Compound  Symmetry  Functional  Atomic volume [Å³ per atom]
KMn4P3  P4/mmm  r2SCAN  20